Relaxed structures from a DFT study of MoCl5 adsorbed on a free monolayer of WSe2

They can include metastable forms and reference structures, such as a clean host or a free molecule. Learned potentials proposed many of the starting structures, and made any amorphous part.

A slab (Cl5MoSe32W16, net moment 1 μB), relaxed in r2SCAN+rVV10 with the first atom held:
54
Lattice="13.1999 0 0 -6.5999 11.4314 0 0 0 24" pbc="T T F"
Se 1.65 0.953 5
Se 4.95 0.954 4.996
Se 8.253 0.954 4.996
Se 11.552 0.953 5
Se 0.001 3.81 5.002
Se 3.3 3.81 5
Se 6.601 3.811 4.996
Se 9.902 3.81 4.999
Se -1.648 6.666 4.998
Se 1.651 6.666 4.997
Se 4.952 6.668 4.995
Se 8.25 6.668 4.996
Se -3.3 9.527 4.995
Se 0.001 9.525 4.995
Se 3.302 9.527 4.995
Se 6.601 9.525 5
W 0.001 1.904 6.666
W 3.301 1.905 6.664
W 6.601 1.905 6.659
W 9.902 1.906 6.664
W -1.65 4.763 6.665
W 1.652 4.763 6.665
W 4.952 4.763 6.662
W 8.25 4.763 6.662
W -3.298 7.621 6.659
W 0.001 7.62 6.662
W 3.3 7.621 6.659
W 6.601 7.617 6.665
W -4.949 10.479 6.663
W -1.649 10.48 6.658
W 1.651 10.479 6.658
W 4.951 10.478 6.663
Se 1.652 0.951 8.331
Se 4.953 0.952 8.326
Se 8.25 0.952 8.326
Se 11.55 0.951 8.331
Se 0.001 3.811 8.331
Se 3.303 3.811 8.33
Se 6.601 3.809 8.327
Se 9.899 3.811 8.33
Se -1.65 6.67 8.329
Se 1.653 6.67 8.329
Se 4.948 6.666 8.324
Se 8.254 6.667 8.324
Se -3.296 9.526 8.323
Se 0.001 9.527 8.324
Se 3.298 9.526 8.323
Se 6.601 9.527 8.328
Cl 6.599 5.904 11.412
Cl -4.683 8.485 11.482
Cl 4.687 8.488 11.476
Mo 6.6 7.958 12.531
Cl 6.6 10.04 13.539
Cl 6.601 6.923 14.502

A slab (Cl5MoSe32W16, net moment 1 μB), relaxed in r2SCAN+rVV10 with the first atom held:
54
Lattice="13.1999 0 0 -6.5999 11.4314 0 0 0 24" pbc="T T F"
Se 1.65 0.953 5
Se 4.949 0.955 5.001
Se 8.249 0.954 5
Se 11.549 0.954 4.997
Se 0 3.812 4.999
Se 3.3 3.811 5.002
Se 6.599 3.811 5
Se 9.899 3.812 4.998
Se -1.651 6.67 4.998
Se 1.65 6.669 4.999
Se 4.95 6.669 5
Se 8.249 6.67 5
Se -3.301 9.528 5
Se -0.001 9.528 4.999
Se 3.299 9.528 4.997
Se 6.599 9.527 4.999
W -0.001 1.906 6.662
W 3.299 1.906 6.666
W 6.599 1.907 6.665
W 9.901 1.906 6.664
W -1.65 4.765 6.662
W 1.649 4.764 6.665
W 4.95 4.764 6.666
W 8.249 4.765 6.663
W -3.301 7.622 6.664
W -0.001 7.622 6.663
W 3.299 7.623 6.663
W 6.599 7.623 6.665
W -4.952 10.479 6.665
W -1.651 10.48 6.664
W 1.651 10.479 6.664
W 4.949 10.48 6.663
Se 1.647 0.953 8.33
Se 4.95 0.953 8.332
Se 8.251 0.954 8.33
Se 11.551 0.953 8.327
Se -0.002 3.811 8.33
Se 3.299 3.812 8.331
Se 6.601 3.811 8.332
Se 9.9 3.813 8.326
Se -1.65 6.669 8.329
Se 1.65 6.671 8.33
Se 4.949 6.671 8.331
Se 8.249 6.67 8.33
Se -3.301 9.527 8.33
Se -0.001 9.526 8.326
Se 3.301 9.527 8.328
Se 6.597 9.528 8.331
Cl 10.105 2.133 11.479
Cl 1.565 10.243 11.477
Cl 4.752 10.609 11.475
Mo 9.553 0.228 12.538
Cl 7.718 1.299 13.452
Cl 3.783 11.172 14.542

A slab (Cl5MoSe32W16, net moment 1 μB), relaxed in r2SCAN+rVV10 with the first atom held:
54
Lattice="13.1999 0 0 -6.5999 11.4314 0 0 0 24" pbc="T T F"
Se 1.65 0.953 5
Se 4.949 0.953 4.994
Se 8.253 0.952 4.995
Se 11.552 0.954 4.998
Se 0 3.811 5.002
Se 3.3 3.811 5
Se 6.601 3.811 4.996
Se 9.902 3.812 4.998
Se -1.65 6.666 4.998
Se 1.651 6.666 4.998
Se 4.95 6.667 4.996
Se 8.251 6.668 4.996
Se -3.3 9.525 4.996
Se 0.002 9.525 4.995
Se 3.302 9.525 4.996
Se 6.601 9.527 4.996
W 0.001 1.906 6.666
W 3.301 1.905 6.663
W 6.6 1.903 6.657
W 9.901 1.906 6.661
W -1.651 4.764 6.667
W 1.65 4.763 6.666
W 4.952 4.763 6.662
W 8.252 4.763 6.663
W -3.299 7.62 6.663
W 0.001 7.62 6.661
W 3.301 7.62 6.661
W 6.6 7.621 6.659
W -4.949 10.478 6.663
W -1.648 10.48 6.658
W 1.651 10.478 6.66
W 4.951 10.479 6.661
Se 1.652 0.951 8.33
Se 4.953 0.951 8.326
Se 8.25 0.953 8.325
Se 11.549 0.952 8.329
Se 0 3.811 8.332
Se 3.303 3.81 8.329
Se 6.602 3.805 8.322
Se 9.898 3.809 8.331
Se -1.649 6.671 8.331
Se 1.651 6.67 8.329
Se 4.951 6.669 8.327
Se 8.249 6.669 8.325
Se -3.294 9.527 8.323
Se 0.001 9.526 8.325
Se 3.301 9.526 8.326
Se 6.599 9.525 8.327
Cl 6.607 5.394 11.532
Cl 9.782 5.837 11.528
Cl -4.741 8.758 11.532
Mo 7.96 6.841 12.596
Cl 6.099 7.864 13.513
Cl 8.805 6.373 14.599
